{"formula": "monoclinic hafnia", "case": "pair made of F at the O position and S at the O position, charge 0, spin 1/2, on the O site with 3 Hf at a mean 2.08 Å and the O site with 3 Hf at a mean 2.08 Å, about C1 symmetry, nucleus: S with 4 Hf at 2.40 to 3.03 Å, 1 F at 2.63 Å and 2 O at 2.73 to 2.75 Å, part of the defect, 2.4 Å from the atom with the most spin", "xc": "HSE", "remark": "this charge is never the stable one; the isotropic part lacks core polarization", "³³S principal hyperfine coupling constant of smallest magnitude [MHz]": -3.25, "³³S HFC tensor principal component (intermediate in magnitude) [MHz]": -4.13, "sulfur-33 hyperfine interaction principal value of greatest magnitude [MHz]": -4.88}
{"formula": "wurtzite AlN", "sg": "P63mc", "case": "Ga on Al's site next to S on N's site, charge 0, spin 1/2, about Cs symmetry, nucleus: S with 3 Al at 2.21 to 2.25 Å and 1 Ga at 2.36 Å, part of the defect, 2.36 Å from the atom with the most spin", "xc": "HSE", "remark": "the isotropic part lacks core polarization", "³³S principal hyperfine coupling constant of smallest magnitude [MHz]": -1.52, "³³S HFC tensor principal component (intermediate in magnitude) [MHz]": -1.58, "sulfur-33 hyperfine interaction principal value of greatest magnitude [MHz]": -1.98}